{"compound": "α-cristobalite SiO2(101) with 4.9 single Si-OH groups per nm²", "system": "reaction O-InMe2* + NH3 → O-InMe(NH2)* + CH4 (co-reactant's ligand exchange; following O-H* + InMe3 → O-InMe2* + CH4; the grafted In is bonded to one O and one OH of the surface), surface cell area 1.63 nm²", "method": "transition-state theory on r2SCAN+rVV10", "remark": "this method missed its lab check on barriers", "common logarithm of the barrier-crossing frequency per free site, in s⁻¹, from the gas at 1 Torr and 200 °C": 0.3, "common logarithm of the barrier-crossing frequency per free site, in s⁻¹, from the gas at 1 Torr and 300 °C": 0.6, "common logarithm of the barrier-crossing frequency per free site, in s⁻¹, from the gas at 1 Torr and 400 °C": 0.9, "log10 k (s⁻¹) for barrier crossing from the adsorbed state, 100 °C": -0.8, "log10 k (s⁻¹) for barrier crossing from the adsorbed state, 200 °C": 1.8, "log10 k (s⁻¹) for barrier crossing from the adsorbed state, 300 °C": 3.5}
{"compound": "Si(111) with a full layer of H, one on each top Si atom", "system": "etch step (*Si)SiBr3 + Br2(g) → *SiBr + SiBr4(g) (Br2 breaking the last Si-Si back bond), surface unit cell of 1.15 nm²", "method": "transition-state theory on HSE06-D3(BJ)//r2SCAN+rVV10", "remark": "r2SCAN+rVV10 missed its lab check on barriers; a lower path may exist", "log10 of the gas-surface reaction rate per open site in s⁻¹ at 1 Torr and 25 °C, gas phase as the initial state": -18.2, "log10 of the gas-surface reaction rate per open site in s⁻¹ at 1 Torr and 250 °C, gas phase as the initial state": -9.5, "log10 of the gas-surface reaction rate per open site in s⁻¹ at 1 Torr and 600 °C, gas phase as the initial state": -4.8, "log10 k (k in s⁻¹) at 25 °C, starting from the adsorbed state": -14.3, "log10 k (k in s⁻¹) at 250 °C, starting from the adsorbed state": -2.9, "log10 k (k in s⁻¹) at 600 °C, starting from the adsorbed state": 3.2}
{"compound": "OH/H-terminated Si0.5Ge0.5(100) (OH on Si and H on Ge in each dimer, alternating sides of the row)", "system": "etch step (*Ge)(*GeH)(*Si)Si(OH) + HBr(g) → (*Ge)(*GeH)(*Si)SiBr + H2O(g) (HBr replacing OH), central Si, starting bonds to O/Si/Ge/Ge = 1.66/2.36/2.40/2.47 Å, dissociation of the 1.66 Å bond, 1.22 nm² per cell", "method": "transition-state theory on r2SCAN+rVV10", "remark": "this method missed its lab check on barriers; one random arrangement of the alloy", "log10 of the elementary-step rate per free surface site in s⁻¹ from the gas at p = 1 Torr and T = 25 °C": -3.4, "log10 of the elementary-step rate per free surface site in s⁻¹ from the gas at p = 1 Torr and T = 250 °C": -1.1, "log10 of the elementary-step rate per free surface site in s⁻¹ from the gas at p = 1 Torr and T = 600 °C": 0.2, "log₁₀ of the surface reaction rate constant k (s⁻¹) from the adsorbed state at 25 °C": -0.4, "log₁₀ of the surface reaction rate constant k (s⁻¹) from the adsorbed state at 250 °C": 5.0, "log₁₀ of the surface reaction rate constant k (s⁻¹) from the adsorbed state at 600 °C": 7.9}
{"compound": "(111)-oriented germanium in which every top surface atom carries one H atom", "system": "etch step (*Ge)GeHCl2 + HF(g) → *GeH + GeHCl2F(g) (HF breaking the last Ge-Ge back bond), 1.25 nm² supercell", "method": "transition-state theory on RPBE//r2SCAN+rVV10", "remark": "r2SCAN+rVV10 missed its lab check on barriers", "log10 of the elementary-step rate per free surface site in s⁻¹ from the gas at p = 1 Torr and T = 25 °C": -28.2, "log10 of the elementary-step rate per free surface site in s⁻¹ from the gas at p = 1 Torr and T = 250 °C": -14.9, "log10 of the elementary-step rate per free surface site in s⁻¹ from the gas at p = 1 Torr and T = 600 °C": -7.7}